Simulation summary

Formula; Theory; Remark; Helper's saddle energy on nitride [eV]; Helper's share of the nitride's rate; Helper's saddle energy on oxide [eV]; Log10 of the nitride's etch rate in nm/min; Log10 of the selectivity for nitride
HF with trifluoroacetic acid, 255 °C, 7000 Pa; PBE-D3; the pressure is the additive's, beside 1,000 Pa of HF; -0.64; 0.89; 0.03; 0.44; 3.82